First-principles data

Q: What does r2SCAN+rVV10 give for the reaction Si-Si + HCl → Si-Cl + H-Si of one molecule with one Si-Si bond in hydrogenated amorphous silicon carbide (SiC:H) with 42% H (modelled as Si40C44H60) (at one 2.4 Å bond picked for a low transition state, with the attacked Si bonded to 3 C and 1 Si, and the leaving Si to 3 C and 1 Si at angles of 96°, 101° and 118° to the bond, at the transition state) (remark: the glass is a bond-switching model)?
A: The imaginary wavenumber ν̃‡ with the spectator glass atoms fixed is 839 1/cm, the distance between the attacked and leaving Si atoms is 2.67 angstrom, the d(Si–Cl) between the attacked atom and the Cl from the molecule is 3.03 angstrom, the internuclear distance r from the transferred H to the Cl of the attacking molecule is 1.69 angstrom and the Si···H distance (leaving atom to transferred atom) is 2.00 angstrom.

Task: estimate the r2SCAN+rVV10 result for the reaction Si-CH3 + H2 → Si-H + CH4 of one molecule with one Si-CH3 bond in organosilica glass (SiCOH) with Si:CH3 = 3:2 (model composition Si27C18O45H54) (at one 1.83 Å bond picked for a low transition state, with the attacked Si bonded to 3 O and 1 C, and the leaving C to 3 H and 1 Si at angles of 110°, 111° and 113° to the bond, at the transition state) (remark: the glass is a bond-switching model; other bonds change too).
Answer: imaginary wavenumber ν̃‡ with the spectator glass atoms fixed 1309 1/cm, Si–C distance for the scissile bond (attacked to departing atom) 2.15 angstrom, r(Si_attacked–H_mol) for the molecule's attacking atom 1.66 angstrom, H···H distance (attacking atom of the molecule to transferred atom) 1.12 angstrom and C···H distance (leaving atom to transferred atom) 1.37 angstrom